## Co4FeY (F-43m)
revTPSS results
net magnetic moment: 1.43 μB per atom

## O6Sc3Tm (Pnma)
r2SCAN results
remark: 4f moments left out
net magnetic moment: 0.00 μB per atom

## In2Si (Fm-3m)
r2SCAN results
net magnetic moment: 0.00 μB per atom

## BCo2Ga (P-3m1)
r2SCAN results
net magnetic moment: 0.00 μB per atom

## CuFeO8Rh4 (F-43m)
HSE06 results
net magnetic moment: 0.36 μB per atom

## alluaudite Fe2MnNa2O12P3
r2SCAN+U results
net magnetic moment: 0.00 μB per atom

## Hf2N4V (Cmcm)
r2SCAN results
net magnetic moment: 0.01 μB per atom

## Ir2O7Si (P2_1)
r2SCAN results
net magnetic moment: 0.00 μB per atom

## Ca4Lu2Mn3Al9 (C2)
r2SCAN results
net magnetic moment: 0.00 μB per atom

## Br2Fe3O14Sb7 (R3)
r2SCAN+U+rVV10 results
remark: the magnetic order is undecided
net magnetic moment: 0.19 μB per atom

## La3Rh2Ge4 (C2/m)
r2SCAN results
net magnetic moment: 0.00 μB per atom

## Pd3Te2 (Cmcm)
r2SCAN results
net magnetic moment: 0.00 μB per atom

## MoNi2Se5 (P2/c)
r2SCAN+rVV10 results
net magnetic moment: 0.04 μB per atom

## AlCdF7Sr (Pbca)
r2SCAN results
net magnetic moment: 0.00 μB per atom

## Ge2Sn3 (C2)
r2SCAN results
net magnetic moment: 0.00 μB per atom

## In4O5W (I-4)
r2SCAN results
net magnetic moment: 0.00 μB per atom

## vanadium oxyphosphate (P6_3/m)
r2SCAN results
net magnetic moment: 0.00 μB per atom

## NbCr3C3 (R3m)
r2SCAN results
net magnetic moment: 0.39 μB per atom

## Cu2PtTi (Pmmn)
r2SCAN results
net magnetic moment: 0.00 μB per atom

## EuPtTiTe5 (P21/m)
r2SCAN results
remark: the magnetic order is undecided
net magnetic moment: 0.88 μB per atom

## CrRh4 (R-3m)
r2SCAN results
net magnetic moment: 0.00 μB per atom

## manganese ditelluride (P-3m1)
r2SCAN+rVV10 results
net magnetic moment: 1.05 μB per atom

## RuIr2O7 (C2221)
r2SCAN+rVV10 results
remark: the magnetic order is undecided
net magnetic moment: 0.03 μB per atom

## platinum monocarbide (P3)
r2SCAN+rVV10 results
remark: the magnetic order is undecided
net magnetic moment: 0.04 μB per atom